* Sn2Zn3CuPt in P6_3/mmc, Bi on the Sn site, 1 in 12: DFT-LDA (remark: doubtful: it includes the strain energy of another functional's geometry) energy of substitution 0.92 eV
* TiHfGe2O8 in Pm, S on the O site (site 7 of 8), 1 in 32: HSE (remark: doubtful: the cells may differ in a second way, such as a distortion that only some of them made, so their differences needn't come from the stated change) energy of substitution 2.72 eV